| Compound | Case | Method | Remark | Isotropic HFCC of ⁸⁹Y [MHz] | ⁸⁹Y dipolar hyperfine coupling constant T (A∥ = A_iso + 2T) [MHz] |
|---|---|---|---|---|---|
| C-type yttrium(III) oxide | Bi atom occupying an Y lattice site (Bi_Y), charge -3, spin 1/2, on the Y site with 6 O at a mean 2.28 Å, about C1 symmetry, nucleus: Y with 6 O at 2.13 to 2.48 Å, 3.28 Å from the atom with the most spin | r2SCAN on HSE06 geometries | this charge is never the stable one; the isotropic part lacks core polarization | -12.9 | -2.46 |